Computed values

Calculations on a nearest-neighbor Al_Hf–In_Hf pair in baddeleyite-type hafnia (q = -2) with DFT-r2SCAN (remark: such values missed their lab check, which had only other elements) yield a Hf 4f XPS binding energy shift from the pristine host (initial-state approximation, one atom 2.8 Å away from the defect center) of -0.67 eV and a Hf 4f XPS binding energy shift from the pristine host (initial-state approximation, one atom 3.0 Å away from the defect center) of -0.43 eV.